## a-Al$_2$O$_3$ slab with 7.2 surface OH per nm², reaction O-H* + Mo(MeCp)(CO)2(NO) → O-Mo(CO)2(NO)* + MeCpH (Mo(MeCp)(CO)2(NO) = dicarbonyl(methylcyclopentadienyl)(nitrosyl)molybdenum), 1.11 nm² surface unit cell, gas-phase pressure of 10 Pa
transition-state theory on rev-vdW-DF2//r2SCAN+rVV10 results
remark: this method missed its lab check on sticking probabilities; a higher saddle may lie on the way; crowded by its periodic images; one patch of a glass that a learned potential made; the slab has a lower form; with estimated vibrations
Arrhenius activation energy of the reaction from the adsorbed state (250 °C): 1.13 eV
log10 of the rate constant of the reaction from the adsorbed state in s⁻¹ (250 °C): 1.5
log10 of the reverse rate constant in s⁻¹ (250 °C): 10.7
log10 of the reaction probability per collision (250 °C): -9.2

## a-SiO$_2$ slab with 4.1 surface OH per nm², reaction O-H* + LaCp3 → O-La(C5H5)2* + CpH (LaCp3 = tris(cyclopentadienyl)lanthanum), 1.45 nm² surface unit cell, gas-phase pressure of 10 Pa
transition-state theory on r2SCAN+rVV10 results
remark: this method missed its lab check on sticking probabilities; one patch of a glass that a learned potential made; the slab has a lower form
Arrhenius activation energy of the reaction from the adsorbed state (250 °C): 0.51 eV
log10 of the prefactor of the reaction from the adsorbed state in s⁻¹ (250 °C): 12.5
log10 of the rate constant of the reaction from the adsorbed state in s⁻¹ (250 °C): 7.6
log10 of the reverse rate constant in s⁻¹ (250 °C): 6.3
log10 of the reaction probability per collision (250 °C): 0.0

## bare Cu(111) slab, reaction Hf(NMe2)4 → C8H23HfN4* + H* (by C-H scission; Hf(NMe2)4 = tetrakis(dimethylamido)hafnium) at a full inhibitor layer of trichloro(propyl)silane (bound by Si(nPr)Cl3 → SiC3H7Cl2* + Cl*; 2.0 per nm²), 1.48 nm² surface unit cell, gas-phase pressure of 10 Pa
transition-state theory on optB88-vdW//r2SCAN+rVV10 results
remark: not checked against measurements; an unconfirmed saddle; the inhibitors move aside, over an unknown barrier; with estimated vibrations
Arrhenius activation energy of the reaction from the adsorbed state (250 °C): 0.24 eV
log10 of the rate constant of the reaction from the adsorbed state in s⁻¹ (250 °C): 7.6
log10 of the reverse rate constant in s⁻¹ (250 °C): 8.5
log10 of the reaction probability per collision (250 °C): -3.6

## β-Si$_3$N$_4$(0001) surface with OH and NH densities of 6.0 and 6.0 nm⁻², respectively, reaction Ru(tmm)(CO)3 → Ru(tmm)(CO)2* + CO (Ru(tmm)(CO)3 = tricarbonyl(trimethylenemethane)ruthenium) at a full inhibitor layer of (dimethylamino)trimethylsilane (bound by SiMe3(NMe2) + H* → SiC3H9* + C2H7N; 2.0 per nm²), less one molecule per cell,, 1.50 nm² surface unit cell, gas-phase pressure of 10 Pa
transition-state theory on r2SCAN+rVV10 results
remark: not checked against measurements; an unconfirmed saddle; the slab has a lower form; with estimated vibrations
Arrhenius activation energy of the reaction from the adsorbed state (250 °C): 1.69 eV
log10 of the prefactor of the reaction from the adsorbed state in s⁻¹ (250 °C): 13.6
log10 of the rate constant of the reaction from the adsorbed state in s⁻¹ (250 °C): -2.7
log10 of the reverse rate constant in s⁻¹ (250 °C): 8.8
log10 of the reaction probability per collision (250 °C): -14.6

## bare Mo(110) slab, reaction EtI → I* + C2H5* (EtI = iodoethane), 1.12 nm² surface unit cell, gas-phase pressure of 10 Pa
transition-state theory on optB88-vdW//r2SCAN+rVV10 results
remark: r2SCAN+rVV10 missed its lab check on sticking probabilities; a lower path may exist; with estimated vibrations
Arrhenius activation energy of the reaction from the adsorbed state (250 °C): 0.05 eV
log10 of the rate constant of the reaction from the adsorbed state in s⁻¹ (250 °C): 11.4
log10 of the reverse rate constant in s⁻¹ (250 °C): -5.9
log10 of the reaction probability per collision (250 °C): 0.0

## TiN (100), bare, reaction Ru(EtCp)(dmpd) → Ru(dmpd)* + EtCp* (Ru(EtCp)(dmpd) = (2,4-dimethylpentadienyl)(ethylcyclopentadienyl)ruthenium) at a full inhibitor layer of ethanol (bound by EtOH → C2H5O* + ½ H2; 6.7 per nm²), less one molecule per cell,, 1.78 nm² surface unit cell, gas-phase pressure of 10 Pa
transition-state theory on optB88-vdW//r2SCAN+rVV10 results
remark: not checked against measurements; a surface atom is drawn up, over an unknown barrier; from a constrained structure, not a true saddle; its electronic state is in doubt; with estimated vibrations
Arrhenius activation energy of the reaction from the adsorbed state (250 °C): 4.29 eV
log10 of the rate constant of the reaction from the adsorbed state in s⁻¹ (250 °C): -27.4
log10 of the reaction probability per collision (250 °C): -38.6

## a-Ta$_2$O$_5$ slab with 4.7 surface OH per nm², reaction O-H* + Ru(tmm)(CO)3 → O-Ru(CO)3(tmm·H)* (Ru(tmm)(CO)3 = tricarbonyl(trimethylenemethane)ruthenium) at a full inhibitor layer of butanethiol (bound by BuSH + OH* → C4H9S* + H2O; 3.1 per nm²), 1.27 nm² surface unit cell, gas-phase pressure of 10 Pa
transition-state theory on rev-vdW-DF2//r2SCAN+rVV10 results
remark: not checked against measurements; one patch of a glass that a learned potential made; the slab has a lower form; with estimated vibrations
Arrhenius activation energy of the reaction from the adsorbed state (250 °C): 1.55 eV
log10 of the rate constant of the reaction from the adsorbed state in s⁻¹ (250 °C): -2.3
log10 of the reverse rate constant in s⁻¹ (250 °C): 0.6
log10 of the forward rate per site in s⁻¹, ignoring the reverse reaction (250 °C): -11.5

## bare W(110), reaction [C6H13S]* + Mo(CO)6 → [C6H13S]Mo(CO)5* + CO at a full inhibitor layer of hexanethiol (bound by HexSH → C6H13S* + ½ H2; 6.1 per nm²), 1.48 nm² cell, gas at 10 Pa
transition-state theory on optB88-vdW//r2SCAN+rVV10 results
remark: not checked against measurements; a higher saddle may lie on the way; from a constrained structure, not a true saddle; the top may be a constrained point on the way into the layer; with estimated vibrations
Arrhenius activation energy of the reaction from the adsorbed state (250 °C): 3.20 eV
log10 of the rate constant of the reaction from the adsorbed state in s⁻¹ (250 °C): -20.9
log10 of the reverse rate constant in s⁻¹ (250 °C): 7.9
log10 of the reaction probability per collision (250 °C): -35.1

## bare Ru(0001) slab, reaction HfCpCl3 → Hf(C5H5)Cl2* + Cl* (HfCpCl3 = trichloro(cyclopentadienyl)hafnium) at a full inhibitor layer of (dimethylamino)trimethylsilane (bound by SiMe3(NMe2) → SiC5H14N* + ½ H2; 1.9 per nm²), less one molecule per cell,, 1.57 nm² surface unit cell, gas-phase pressure of 10 Pa
transition-state theory on rev-vdW-DF2//r2SCAN+rVV10 results
remark: not checked against measurements; an unconfirmed saddle; with estimated vibrations
Arrhenius activation energy of the reaction from the adsorbed state (250 °C): 0.21 eV
log10 of the rate constant of the reaction from the adsorbed state in s⁻¹ (250 °C): 11.1
log10 of the reverse rate constant in s⁻¹ (250 °C): 10.8
log10 of the forward rate per site in s⁻¹, ignoring the reverse reaction (250 °C): 4.1

## a-HfO$_2$ slab with 6.7 surface OH per nm², reaction OH* + BuCCH → C6H9* + H2O (BuCCH = 1-hexyne), 1.19 nm² surface unit cell, gas-phase pressure of 10 Pa
transition-state theory on rev-vdW-DF2//r2SCAN+rVV10 results
remark: this method missed its lab check on sticking probabilities; one patch of a glass that a learned potential made
Arrhenius activation energy of the reaction from the adsorbed state (250 °C): 0.98 eV
log10 of the rate constant of the reaction from the adsorbed state in s⁻¹ (250 °C): 2.8
log10 of the reverse rate constant in s⁻¹ (250 °C): 11.1
log10 of the reaction probability per collision (250 °C): -8.2